First-principles data

BeI4Li2 in I-42m was studied in r2SCAN+rVV10, where its calculated spin-orbit-corrected direct band-gap energy equals 4.45 eV.
Within r2SCAN+rVV10, CsCu2SbCl6 in R-3 is found to have a calculated spin-orbit-corrected direct band-gap energy of 2.11 eV.
Within r2SCAN+rVV10, AcH2I in P-3m1 is found to have a calculated spin-orbit-corrected direct band-gap energy of 3.55 eV.
Tl3Sc3TiSe8 in R-3m was studied in r2SCAN+rVV10, where its calculated spin-orbit-corrected direct band-gap energy equals 0.05 eV.
AgCs2I6La in P-3m1 was studied in r2SCAN+rVV10, where its calculated spin-orbit-corrected direct band-gap energy equals 2.75 eV.
BiCa2Cl8Na in P2/m was studied in r2SCAN+rVV10, where its calculated spin-orbit-corrected direct band-gap energy equals 3.15 eV.
Cs2N6O18Th in P2_1/c was studied in DFT (r2SCAN), where its calculated spin-orbit-corrected direct band-gap energy equals 4.30 eV.
AuK5O2Pd in P4/mmm was studied in r2SCAN+rVV10, where its calculated spin-orbit-corrected direct band-gap energy equals 0.18 eV.
Cl4Na2O2U in C2/m was studied in r2SCAN+rVV10, where its calculated spin-orbit-corrected direct band-gap energy equals 2.31 eV.
Ba2Bi3Ca2 in C2/m was studied in r2SCAN+rVV10, where its calculated spin-orbit-corrected direct band-gap energy equals 0.50 eV.
Within DFT (r2SCAN), Ce2KO8Pa in P2/m is found to have a calculated spin-orbit-corrected direct band-gap energy of 1.41 eV.
Within DFT (r2SCAN), CsMg2Pb2Rb3 in Pm is found to have a calculated spin-orbit-corrected direct band-gap energy of 0.32 eV.
Cr2HgO7 in P3_2 was studied in r2SCAN+rVV10, where its calculated spin-orbit-corrected direct band-gap energy equals 2.31 eV.
Within r2SCAN+rVV10, CeHgI6 in P-31m is found to have a calculated spin-orbit-corrected direct band-gap energy of 0.65 eV.
Within DFT (r2SCAN), AcBrO4W in C2/m is found to have a calculated spin-orbit-corrected direct band-gap energy of 3.47 eV.
Within r2SCAN+rVV10, Rb3IBrF in C2/m is found to have a calculated spin-orbit-corrected direct band-gap energy of 4.41 eV.
NaRb2S4Ta in P-1 was studied in r2SCAN+rVV10, where its calculated spin-orbit-corrected direct band-gap energy equals 3.05 eV.
Hg3ZrSe2Br6 in P-3m1 was studied in r2SCAN+rVV10, where its calculated spin-orbit-corrected direct band-gap energy equals 2.49 eV.
Within DFT (r2SCAN), InIrSe3 in P3 is found to have a calculated spin-orbit-corrected direct band-gap energy of 0.74 eV.
Within r2SCAN+rVV10, As2Au3CsK2 in R-3m is found to have a calculated spin-orbit-corrected direct band-gap energy of 0.88 eV.
Cs3Sb2ScTe6 in C2/m was studied in r2SCAN+rVV10, where its calculated spin-orbit-corrected direct band-gap energy equals 1.44 eV.
Within r2SCAN+rVV10, BiIIn2Se4 in Pnma is found to have a calculated spin-orbit-corrected direct band-gap energy of 1.44 eV.
Sr2BiNbO6 in P4mm was studied in DFT (r2SCAN), where its calculated spin-orbit-corrected direct band-gap energy equals 2.00 eV.
Au2Bi2Cs3K in Pm was studied in r2SCAN+rVV10, where its calculated spin-orbit-corrected direct band-gap energy equals 1.14 eV.
LiNaO3Sn in C2/m was studied in DFT (r2SCAN), where its calculated spin-orbit-corrected direct band-gap energy equals 3.90 eV.
BiO6Sr2V in Cmc2_1 was studied in DFT (r2SCAN), where its calculated spin-orbit-corrected direct band-gap energy equals 3.19 eV.
C14H12N2O4Pb in P-1 was studied in r2SCAN+rVV10, where its calculated spin-orbit-corrected direct band-gap energy equals 2.79 eV.
Au3Cs2O2Rb5 in I4/mmm was studied in DFT (r2SCAN), where its calculated spin-orbit-corrected direct band-gap energy equals 0.61 eV.
Within r2SCAN+rVV10, BrHIRb3 in C2/m is found to have a calculated spin-orbit-corrected direct band-gap energy of 3.20 eV.
Within r2SCAN+rVV10, BaY2Te4 in Pnma is found to have a calculated spin-orbit-corrected direct band-gap energy of 0.88 eV.
BiF3 in Pnma was studied in DFT (r2SCAN), where its calculated spin-orbit-corrected direct band-gap energy equals 4.80 eV.
Li3Te3Y in R-3 was studied in r2SCAN+rVV10, where its calculated spin-orbit-corrected direct band-gap energy equals 2.40 eV.